Calculated properties

## gas-phase dissociative electron attachment e⁻ + Zr(OtBu)4 → Zr(OtBu)3 + OtBu⁻
ωB97M-V//ωB97X-D3(BJ) results
remark: not checked against measurements
thermochemical threshold at 0 K: 3.27 eV

## zinc-blende aluminum monophosphide, arsenic at the aluminum position (As(Al)), zero net charge
PBEsol (partly with r²SCAN force constants) + T-matrix results
remark: not checked against measurements; from a small supercell, whose images affect the defect strongly
phonon frequency at the scattering resonance: 2.3 THz